Relaxed structures from a DFT study of Hf on Al's site near the interface of amorphous HfO2 on amorphous Al2O3

They can include metastable forms and reference structures, such as a clean host or a free molecule. Learned potentials proposed many of the starting structures, and made any amorphous part.

A periodic cell (Al51Hf41O158, charge -1), relaxed in r2SCAN:
250
Lattice="11 0 0 0 11 0 0 0 23.3476" pbc="T T T"
Al 7.806 5.755 0.003
Al 3.329 7.151 0.011
O 0.775 4.508 0.159
Hf 0.065 6.537 0.272
Hf 1.211 9.479 0.306
Hf 4.713 2.277 0.431
O 2.435 0.153 0.506
O 9.68 3.082 0.511
O 3.763 5.443 0.526
O 7.122 7.267 0.633
Hf 8.178 1.84 0.823
Hf 4.5 9.984 0.969
O 1.768 7.602 1.141
Hf 8.065 8.953 1.093
O 10.02 8.176 1.168
O 4.428 7.802 1.333
O 8.581 10.976 1.468
O 0.976 1.925 1.637
O 7.477 4.972 1.587
Hf 5.354 5.793 1.837
O 6.29 9.812 1.806
O 5.049 3.736 1.926
O 4.39 1.12 1.996
O 10.177 5.596 2.015
Hf 0.05 3.738 2.161
O 0.845 9.854 2.307
O 7.014 1.758 2.578
O 3.404 9.899 2.639
Hf 2.265 0.669 2.717
O 1.625 4.396 3.035
Hf 2.882 7.948 3.047
Hf 10.635 8.332 3.159
O 8.39 9.036 3.175
Hf 8.423 5.246 3.339
O 3.896 6.244 3.35
Hf 7.273 10.89 3.38
O 9.498 3.452 3.537
O 6.568 6.44 3.467
Hf 5.189 2.582 3.626
O 1.139 7.15 3.617
O 3.352 1.796 4.064
O 9.391 6.945 4.159
O 1.092 0.856 4.349
O 6.993 3.953 4.288
O 8.866 0.544 4.452
O 4.422 4.181 4.562
Hf 2.516 5.128 4.631
Hf 7.411 7.914 4.698
O 6.309 9.71 4.762
O 3.117 8.444 4.943
O 6.342 1.483 5.034
Hf 8.262 2.484 5.019
O 10.706 9.135 4.98
Hf 10.632 0.093 5.455
O 1.725 3.476 5.532
Hf 5.697 5.515 5.501
O 7.721 5.988 5.676
O 5.66 7.508 5.784
O 4.024 0.159 5.995
Hf 2.483 1.561 5.99
O 1.288 6.143 6.024
Hf 4.528 9.197 6.03
Hf 10.445 7.171 6.13
O 10.14 2.05 6.224
O 10.006 5.07 6.187
O 8.506 8.514 6.222
O 3.76 5.592 6.57
O 4.114 2.699 6.72
O 1.279 10.99 6.718
O 7.956 3.187 6.826
Hf 0.476 3.915 7.042
Hf 5.442 1.176 7.169
O 7.498 0.774 7.41
O 6.205 5.039 7.436
O 0.761 8.249 7.379
O 9.727 10.608 7.35
Hf 8.332 5.105 7.487
Hf 7.789 9.78 7.521
Hf 2.346 6.902 7.729
O 5.746 9.998 7.654
O 3.586 8.595 7.828
O 1.556 2.285 7.854
O 9.539 6.893 7.899
Hf 9.139 1.742 8.103
Hf 4.471 4.2 8.11
O 1.526 5.039 8.287
Hf 0.552 10.038 8.337
O 9.868 3.664 8.436
O 3.905 0.699 8.591
O 5.672 2.598 8.655
O 10.665 0.841 9.333
O 3.938 5.98 9.252
O 8.192 9.151 9.302
Hf 4.213 9.822 9.409
O 3.212 3.519 9.548
O 8.294 5.571 9.565
O 2.068 10.391 9.643
Hf 2.378 1.641 9.653
O 7.997 2.337 9.744
O 1.634 7.124 9.682
Hf 9.362 7.427 9.914
O 10.688 9.146 10.006
O 5.683 8.439 10.09
Hf 2.046 5.027 10.287
O 5.847 10.992 10.336
Hf 9.124 3.901 10.456
Hf 5.844 2.097 10.608
O 0.039 4.519 10.652
Hf 4.586 6.952 10.884
O 5.601 4.073 10.973
O 3.385 8.634 11.014
Hf 7.152 9.635 11.062
O 3.876 1.59 11.183
Hf 10.442 0.285 11.282
Hf 1.287 8.396 11.293
O 10.657 6.98 11.384
O 8.181 7.849 11.45
O 1.338 1.337 11.53
O 8.465 0.075 11.687
O 9.818 2.326 11.662
O 3.062 6.035 11.957
Hf 0.697 3.217 12.159
O 8.302 4.628 12.169
Al 6.524 4.755 12.234
O 6.11 6.482 12.178
O 0.27 9.844 12.374
O 6.784 2.134 12.514
Al 2.975 1.297 12.712
Al 8.494 1.479 13.039
Al 7.453 7.392 13.022
O 6.819 9.145 13.035
Al 10.764 6.489 13.062
O 1.255 7.484 13.209
O 0.461 4.874 13.352
O 2.341 10.736 13.419
O 2.283 2.904 13.456
O 4.562 0.7 13.556
O 10.161 0.78 13.576
O 9.038 6.543 13.744
Al 2.836 6.675 13.693
Al 5.947 1.637 14.043
O 6.668 4.503 13.992
Al 8.466 4.591 14.048
O 3.729 8.28 13.989
Al 0.605 10.692 14.016
O 8.945 2.886 14.175
Al 3.813 10.15 14.282
O 7.327 0.576 14.409
O 4.462 5.863 14.44
Al 6.977 9.858 14.652
Al 1.619 4.103 14.788
O 6.797 7.273 14.776
Al 10.403 2.113 14.978
Al 5.011 7.549 15.011
O 0.966 1.179 15.15
Al 5.396 4.575 15.184
O 2.106 5.824 15.155
O 10.934 9.651 15.286
O 5.373 2.725 15.406
O 5.355 9.586 15.357
O 0.014 3.747 15.573
O 8.331 9.18 15.58
O 8.563 5.157 15.83
Al 8.338 7.285 15.792
O 3.359 10.974 15.811
O 2.627 3.256 16.044
Al 2.384 1.414 16.098
O 10.104 7.058 16.223
O 9.659 1.198 16.286
Al 9.418 10.397 16.366
Al 10.379 5.179 16.51
Al 0.153 8.443 16.545
O 4.381 7.315 16.664
O 5.908 4.899 16.898
Al 2.423 6.287 16.87
Al 4.488 10.332 17.043
Al 5.625 2.359 17.192
O 1.729 7.942 17.183
Al 7.698 4.714 17.341
O 7.352 2.879 17.377
O 0.859 5.534 17.417
O 7.472 7.13 17.439
O 5.515 0.684 17.572
Al 8.59 1.649 17.569
O 8.11 10.965 17.631
O 10.409 9.665 17.677
O 2.632 1.598 17.81
Al 2.652 3.432 17.837
Al 5.719 7.593 17.775
O 9.703 4.443 18.019
O 3.299 5.207 18.016
O 5.575 9.29 18.042
O 3.036 10.103 18.192
O 4.529 3.167 18.441
Al 5.021 4.978 18.507
Al 2.201 8.695 18.705
Al 6.86 10.332 18.662
O 1.258 3.548 18.984
O 9.203 2.072 19.145
Al 0.247 5.041 19.062
O 7.671 5.139 19.086
O 5.446 6.601 19.179
Al 2.764 0.521 19.269
Al 8.056 7.02 19.265
Al 10.755 10.377 19.259
O 0.922 0.644 19.537
O 9.764 6.974 19.549
O 7.659 8.899 19.482
Al 8.886 3.867 19.602
O 0.779 9.019 19.726
O 3.143 7.911 19.933
O 1.159 6.277 19.992
O 6.773 0.44 20.133
Al 1.061 2.3 20.21
O 2.81 1.986 20.342
O 5.408 4.46 20.307
Al 4.037 3.213 20.409
O 9.514 10.798 20.412
Al 8.327 1.298 20.54
Al 0.065 7.589 20.485
O 3.846 10.642 20.543
O 10.326 4.259 20.573
Al 2.745 6.305 20.775
O 7.9 3.066 20.877
Al 5.797 6.121 21
O 7.332 7.012 21.02
O 3.029 4.529 21.128
Al 4.045 8.884 21.142
Al 7.303 8.755 21.192
Al 5.346 0.311 21.271
O 5.131 2.248 21.427
O 5.714 9.38 21.565
Al 6.441 3.507 21.662
O 4.372 6.966 21.725
O 0.501 2.414 21.904
O 0.12 8.114 22.205
Al 9.566 10.646 22.158
O 8.508 1.032 22.32
Al 10.401 3.875 22.362
O 6.438 5.119 22.426
O 1.969 6.342 22.417
O 8.425 9.322 22.444
O 9.467 5.554 22.732
O 3.153 8.962 22.766
Al 2.522 4.559 22.895
O 0.107 10.968 22.891
O 5.203 0.39 23.045
O 2.847 2.794 23.223
Al 1.366 1.544 23.261
O 6.646 2.739 23.307

A periodic cell (Al51Hf41O158, net moment 1 μB), relaxed in r2SCAN:
250
Lattice="11 0 0 0 11 0 0 0 23.3476" pbc="T T T"
Al 3.34 7.131 0.018
O 0.787 4.489 0.149
Hf 0.084 6.515 0.254
Hf 1.221 9.45 0.309
Hf 4.734 2.261 0.438
O 2.449 0.125 0.526
O 9.696 3.068 0.498
O 3.771 5.427 0.54
O 7.138 7.263 0.616
Hf 8.2 1.828 0.834
Hf 4.507 9.965 0.976
O 1.782 7.572 1.147
Hf 8.087 8.936 1.092
O 10.051 8.174 1.16
O 4.437 7.789 1.344
O 8.586 10.963 1.487
O 0.978 1.9 1.639
O 7.492 4.973 1.568
Hf 5.369 5.784 1.831
O 6.302 9.788 1.801
O 5.067 3.73 1.931
O 4.41 1.116 2.012
O 10.195 5.6 2.014
Hf 0.05 3.721 2.139
O 0.888 9.796 2.329
O 7.045 1.758 2.623
Hf 2.271 0.648 2.721
O 3.444 9.894 2.671
O 1.642 4.371 2.996
Hf 2.889 7.949 3.053
Hf 10.654 8.265 3.153
O 8.392 9.01 3.174
Hf 8.419 5.235 3.314
O 3.91 6.251 3.371
Hf 7.278 10.865 3.358
O 9.488 3.437 3.509
O 6.575 6.437 3.46
Hf 5.172 2.583 3.634
O 1.168 7.087 3.626
O 3.329 1.8 4.062
O 9.373 6.922 4.17
O 1.077 0.84 4.344
O 6.991 3.976 4.29
O 8.833 0.525 4.479
O 4.389 4.175 4.57
Hf 2.477 5.143 4.587
Hf 7.383 7.911 4.698
O 6.306 9.726 4.776
Hf 8.239 2.484 4.998
O 3.076 8.44 4.969
O 10.709 9.116 4.957
O 6.295 1.531 5.089
Hf 10.615 0.075 5.438
O 1.686 3.49 5.51
Hf 5.641 5.522 5.512
O 7.655 6.032 5.733
O 5.611 7.526 5.767
O 3.998 0.189 6
Hf 2.443 1.583 5.975
O 1.222 6.108 6.022
Hf 4.498 9.224 6.024
Hf 10.384 7.175 6.129
O 10.114 2.051 6.202
O 9.938 5.072 6.168
O 8.502 8.534 6.205
O 3.713 5.613 6.576
O 1.251 0.011 6.735
O 4.051 2.723 6.757
O 7.927 3.184 6.819
Hf 0.457 3.987 7.014
Hf 5.412 1.212 7.163
O 7.467 0.798 7.437
O 6.118 4.995 7.442
O 0.728 8.249 7.363
O 9.705 10.626 7.351
Hf 8.27 5.1 7.471
Hf 7.746 9.807 7.485
Hf 2.326 6.92 7.667
O 5.705 10.033 7.652
O 1.527 2.332 7.842
O 3.552 8.623 7.831
O 9.494 6.896 7.898
Hf 9.134 1.757 8.063
Hf 4.387 4.206 8.162
O 1.501 5.095 8.288
Hf 0.506 10.03 8.329
O 9.849 3.687 8.409
O 3.828 0.702 8.585
O 5.575 2.612 8.711
O 10.665 0.874 9.339
O 3.907 5.983 9.273
O 8.158 9.197 9.268
Hf 4.18 9.837 9.414
O 8.258 5.568 9.546
Hf 2.323 1.617 9.585
O 7.978 2.369 9.729
O 3.033 3.555 9.683
O 1.652 7.155 9.668
O 1.999 10.408 9.687
Hf 9.289 7.457 9.887
O 10.663 9.12 9.987
O 5.653 8.473 10.075
O 5.806 0.029 10.334
Hf 1.981 5.17 10.31
Hf 9.087 3.896 10.401
O 0.131 4.291 10.593
Hf 5.794 2.13 10.662
Hf 4.573 6.99 10.885
O 5.576 4.104 11.031
O 3.354 8.664 11.022
Hf 7.138 9.696 11.038
O 3.834 1.62 11.184
Hf 10.463 0.364 11.295
O 10.626 6.924 11.305
Hf 1.26 8.414 11.279
O 8.111 7.887 11.413
O 1.298 1.563 11.518
O 8.495 0.09 11.694
O 9.742 2.37 11.715
O 3.036 6.084 11.964
O 8.306 4.707 12.104
Al 6.543 4.826 12.249
O 6.067 6.538 12.184
O 0.271 9.868 12.35
Hf 0.481 3.372 12.354
O 6.787 2.135 12.525
Al 2.929 1.377 12.707
Al 7.368 7.502 13.023
O 6.757 9.232 13.004
Al 8.48 1.463 13.068
Al 10.553 6.662 13.052
O 1.172 7.419 13.19
O 10.572 4.921 13.377
O 2.327 10.789 13.368
O 2.195 3.043 13.484
O 4.498 0.795 13.612
O 10.243 0.824 13.56
Al 2.801 6.668 13.691
O 8.943 6.976 13.788
Al 8.672 4.546 13.946
O 6.804 4.59 13.984
O 3.647 8.284 14.002
Al 0.625 10.691 14.02
Al 5.948 1.659 14.056
O 8.97 2.818 14.216
Al 3.781 10.175 14.268
O 7.322 0.576 14.408
O 4.469 5.867 14.439
Al 6.958 9.857 14.665
O 6.725 7.365 14.789
Al 10.43 2.068 15.039
Al 1.822 3.971 15.001
Al 4.96 7.578 15.01
O 2.099 5.735 15.118
O 1.01 1.174 15.178
Al 5.517 4.639 15.155
O 5.316 9.604 15.32
O 10.958 9.65 15.281
O 5.445 2.802 15.365
O 0.141 3.692 15.531
O 8.331 9.21 15.582
O 8.676 5.162 15.731
Al 8.398 7.305 15.664
O 3.28 10.849 15.836
O 2.804 3.121 16.132
Al 2.395 1.302 16.196
O 10.169 7.061 16.186
O 9.688 1.163 16.321
Al 10.448 5.189 16.443
Al 9.425 10.372 16.397
Al 0.197 8.441 16.541
O 4.371 7.305 16.674
O 5.974 4.927 16.885
Al 2.49 6.271 16.871
Al 4.516 10.302 17.029
Al 5.67 2.381 17.14
O 1.767 7.918 17.177
O 7.397 2.895 17.337
Al 7.79 4.758 17.283
O 5.501 0.705 17.442
O 0.925 5.492 17.38
O 7.548 7.077 17.389
Al 8.587 1.635 17.573
Al 5.785 7.553 17.729
O 10.449 9.653 17.683
O 8.13 10.947 17.654
O 2.645 1.531 17.886
Al 2.751 3.365 17.914
O 9.741 4.44 17.958
O 3.36 5.171 18.01
O 5.657 9.268 17.985
O 3.106 10.064 18.237
O 4.594 3.14 18.449
Al 5.097 4.958 18.505
Al 2.245 8.658 18.708
Al 6.934 10.254 18.693
O 1.3 3.522 18.981
Al 0.285 5.018 19.029
O 9.216 2.061 19.138
O 7.711 5.111 19.059
O 5.517 6.594 19.165
Al 8.096 6.97 19.25
Al 2.804 0.469 19.333
Al 10.793 10.352 19.274
O 9.805 6.931 19.532
O 7.708 8.837 19.497
O 0.962 0.606 19.599
Al 8.913 3.848 19.576
O 0.815 8.984 19.72
O 3.182 7.878 19.941
O 1.202 6.246 19.968
O 6.796 0.409 20.119
Al 1.103 2.281 20.22
O 5.45 4.446 20.308
O 2.856 1.976 20.362
Al 4.09 3.196 20.433
O 9.534 10.783 20.408
Al 8.349 1.286 20.54
O 10.358 4.238 20.543
Al 0.101 7.551 20.471
O 3.878 10.614 20.589
Al 2.776 6.277 20.774
O 7.944 3.06 20.888
Al 5.824 6.103 21.004
O 7.382 6.958 21.038
O 3.071 4.508 21.141
Al 7.344 8.699 21.211
Al 4.081 8.848 21.158
Al 5.391 0.279 21.287
O 5.182 2.226 21.44
O 5.758 9.348 21.564
Al 6.482 3.489 21.677
O 4.405 6.947 21.736
O 0.523 2.396 21.906
O 0.143 8.087 22.193
Al 9.587 10.633 22.153
O 8.518 1.01 22.326
Al 10.415 3.857 22.338
O 6.437 5.097 22.443
O 1.989 6.321 22.411
O 8.462 9.3 22.447
O 9.486 5.533 22.719
O 3.169 8.938 22.775
Al 2.541 4.536 22.901
O 0.123 10.948 22.901
O 5.227 0.368 23.059
O 2.866 2.77 23.233
Al 1.38 1.521 23.265
O 6.672 2.724 23.328
Al 7.821 5.754 23.323

A periodic cell (Al51Hf41O158, charge +1), relaxed in r2SCAN:
250
Lattice="11 0 0 0 11 0 0 0 23.3476" pbc="T T T"
Al 3.313 7.145 0.021
O 0.765 4.498 0.147
Hf 0.061 6.526 0.24
Hf 1.197 9.457 0.322
Hf 4.706 2.281 0.441
O 2.43 0.131 0.548
O 9.681 3.075 0.507
O 3.752 5.439 0.535
O 7.111 7.27 0.627
Hf 8.182 1.839 0.848
Hf 4.487 9.979 0.977
Hf 8.068 8.942 1.101
O 1.756 7.574 1.158
O 10.036 8.188 1.157
O 4.411 7.809 1.34
O 8.567 10.971 1.508
O 0.962 1.904 1.648
O 7.481 4.974 1.554
Hf 5.349 5.799 1.827
O 6.286 9.806 1.8
O 5.057 3.745 1.94
O 4.403 1.134 2.018
O 10.189 5.62 2.018
Hf 0.041 3.728 2.128
O 0.887 9.777 2.353
Hf 2.269 0.657 2.728
O 7.047 1.77 2.656
O 3.445 9.907 2.694
O 1.645 4.369 2.975
Hf 2.867 7.966 3.057
Hf 10.643 8.233 3.145
O 8.375 8.999 3.18
Hf 8.404 5.231 3.29
O 3.889 6.263 3.35
Hf 7.272 10.862 3.361
O 9.48 3.437 3.499
O 6.569 6.422 3.472
Hf 5.17 2.594 3.637
O 1.161 7.068 3.648
O 3.332 1.809 4.07
O 9.351 6.908 4.181
O 6.994 3.983 4.313
O 1.085 0.826 4.359
O 8.832 0.516 4.488
O 4.387 4.192 4.572
Hf 2.473 5.146 4.553
Hf 7.366 7.9 4.705
O 6.288 9.714 4.772
Hf 8.245 2.483 4.987
O 3.061 8.414 4.992
O 10.701 9.095 4.952
O 6.292 1.538 5.111
Hf 10.615 0.052 5.429
O 1.692 3.488 5.487
Hf 5.639 5.504 5.553
O 7.637 6.044 5.788
O 5.588 7.507 5.769
O 3.999 0.185 6
Hf 2.448 1.592 5.976
O 1.216 6.065 6.029
Hf 4.499 9.222 6.009
Hf 10.377 7.159 6.116
O 10.13 2.04 6.19
O 9.923 5.059 6.168
O 8.492 8.528 6.209
O 3.708 5.582 6.625
O 1.262 0.011 6.751
O 4.064 2.72 6.771
O 7.963 3.175 6.826
Hf 0.476 4.013 6.984
Hf 5.418 1.193 7.145
O 0.728 8.228 7.342
O 7.481 0.777 7.445
O 9.72 10.598 7.351
O 6.119 4.964 7.487
Hf 8.268 5.091 7.48
Hf 7.76 9.783 7.511
Hf 2.353 6.924 7.641
O 5.712 10.017 7.659
O 1.552 2.369 7.823
O 3.558 8.622 7.825
O 9.504 6.888 7.901
Hf 9.163 1.737 8.026
Hf 4.392 4.179 8.212
O 1.396 5.168 8.345
Hf 0.548 10 8.307
O 9.925 3.668 8.427
O 3.799 0.669 8.594
O 5.557 2.56 8.723
O 10.734 0.841 9.291
O 3.891 5.964 9.293
O 8.191 9.135 9.286
Hf 4.201 9.814 9.412
Hf 2.292 1.625 9.578
O 8.322 5.543 9.572
O 1.729 7.238 9.64
O 7.981 2.396 9.67
O 2.953 3.588 9.726
O 2.016 10.323 9.733
Hf 9.38 7.41 9.89
O 10.677 9.14 10.038
O 5.691 8.402 10.063
Hf 1.898 5.247 10.302
Hf 9.152 3.844 10.355
O 5.834 10.979 10.361
Hf 5.789 2.079 10.647
O 0.288 4.041 10.797
Hf 4.621 6.928 10.9
O 5.583 4.079 10.974
Hf 7.153 9.601 11.04
O 3.443 8.646 11.069
Hf 10.46 0.199 11.208
O 3.823 1.619 11.151
O 10.809 6.721 11.208
Hf 1.369 8.463 11.273
O 1.271 1.45 11.486
O 8.274 7.854 11.465
O 9.637 2.2 11.583
O 8.508 10.985 11.721
O 3.023 6.052 11.952
O 8.389 4.593 12.102
O 6.18 6.464 12.14
Al 6.606 4.729 12.186
O 0.292 9.835 12.385
O 6.821 2.168 12.502
Hf 0.27 3.014 12.511
Al 2.939 1.345 12.678
Al 8.517 1.469 12.968
Al 10.78 6.478 12.98
Al 7.491 7.388 13.02
O 6.827 9.13 13.015
O 1.24 7.496 13.161
O 2.147 2.902 13.432
O 0.39 4.861 13.367
O 2.346 10.788 13.398
O 4.566 0.754 13.526
O 10.363 0.937 13.486
O 9.081 6.528 13.666
Al 2.845 6.715 13.693
Al 5.967 1.666 14.026
O 9.24 2.974 14.016
O 6.768 4.521 13.956
Al 8.56 4.665 14.002
O 3.724 8.31 13.984
Al 0.642 10.701 14.028
Al 3.835 10.186 14.258
O 7.389 0.612 14.351
O 4.505 5.899 14.401
Al 7 9.887 14.614
Al 1.685 4.121 14.823
O 6.836 7.268 14.77
Al 5.038 7.592 14.998
Al 10.458 2.116 15.146
Al 5.48 4.634 15.145
O 2.132 5.843 15.137
O 0.971 1.156 15.255
O 5.384 9.607 15.308
O 10.909 9.675 15.268
O 5.416 2.783 15.351
O 0.095 3.74 15.62
O 8.322 9.206 15.576
O 8.617 5.145 15.806
Al 8.33 7.339 15.845
O 3.373 10.965 15.794
O 2.697 3.247 16.029
Al 2.431 1.407 16.13
O 10.101 7.092 16.217
O 9.56 1.192 16.277
Al 9.399 10.387 16.402
Al 10.4 5.213 16.513
Al 0.17 8.469 16.535
O 4.407 7.346 16.649
O 5.95 4.926 16.876
Al 2.451 6.318 16.869
Al 4.511 10.359 17.043
Al 5.623 2.406 17.147
O 1.75 7.973 17.163
O 7.357 2.889 17.34
Al 7.741 4.705 17.326
O 0.881 5.568 17.406
O 5.519 0.734 17.481
O 7.484 7.158 17.456
Al 8.523 1.621 17.606
O 10.434 9.685 17.677
O 8.113 10.926 17.674
O 2.67 1.613 17.825
Al 2.699 3.447 17.837
Al 5.727 7.614 17.786
O 9.721 4.45 18.007
O 3.332 5.23 17.993
O 5.602 9.319 18.038
O 3.06 10.122 18.19
O 4.555 3.192 18.423
Al 5.059 4.992 18.498
Al 2.22 8.713 18.701
Al 6.902 10.278 18.733
O 1.29 3.563 18.966
O 9.171 2.077 19.148
Al 0.271 5.048 19.055
O 7.682 5.128 19.073
O 5.475 6.614 19.186
Al 2.781 0.531 19.282
Al 8.054 6.994 19.296
Al 10.775 10.394 19.27
O 0.936 0.666 19.531
O 7.66 8.858 19.539
Al 8.901 3.87 19.607
O 9.766 6.964 19.555
O 0.792 9.027 19.719
O 3.157 7.915 19.926
O 1.172 6.287 19.982
O 6.777 0.44 20.145
Al 1.083 2.323 20.21
O 2.83 2 20.345
O 5.428 4.46 20.301
Al 4.058 3.224 20.416
O 9.524 10.809 20.418
Al 0.073 7.595 20.473
Al 8.332 1.305 20.571
O 10.358 4.246 20.557
O 3.85 10.642 20.554
Al 2.749 6.311 20.777
O 7.938 3.086 20.923
Al 5.778 6.11 21.02
O 3.043 4.535 21.132
O 7.339 6.968 21.071
Al 7.295 8.714 21.249
Al 4.039 8.885 21.155
Al 5.347 0.312 21.286
O 5.147 2.251 21.435
O 5.712 9.373 21.587
Al 6.454 3.499 21.684
O 4.362 6.968 21.733
O 0.503 2.399 21.903
O 0.121 8.114 22.196
Al 9.574 10.638 22.162
O 8.507 1.016 22.348
Al 10.396 3.858 22.347
O 1.96 6.336 22.417
O 6.389 5.103 22.457
O 8.436 9.313 22.459
O 9.46 5.54 22.718
O 3.13 8.956 22.774
Al 2.519 4.55 22.896
O 0.107 10.96 22.914
O 5.178 0.391 23.056
O 2.838 2.783 23.231
Al 1.359 1.526 23.269
O 6.649 2.721 23.333
Al 7.791 5.768 23.309
